First-principles data

crystal & space group & system & theory & remark & result \\
\hline
CaTi2O4-type MgCr$_{2}$O$_{4}$ & - & neutral missing O atom (V$_\text{O}$) (next to 4 Cr), 42-site supercell & HSE06 & not the ground state & mean outward relaxation of the nearest neighbours around the defect -0.012 angstrom; maximum change in position of a host atom 0.045 angstrom \\
Y$_{6}$AsBi$_{3}$Sb$_{2}$ & C2 & - & r2SCAN & - & heat of formation -1.3 eV per atom \\
Sc2SbSe & Pnma & (100) surface, 13.5 Å film & r2SCAN & - & γ$_{surf}$ 1.2 J/m^2 \\
(100)-oriented KCO$_{2}$H surface & Cmcm & slab thickness = 11.7 Å & PBEsol & - & electron affinity 2.6 eV \\